DFT results

In1 N6 Sc5 [C2/m], ε_biax = -0.8% in the (001) plane by PET-OMAD-S (machine-learned potential) → energy relative to the unstrained cell 1.931 meV/atom, mean in-plane stress, positive in tension -3.448 GPa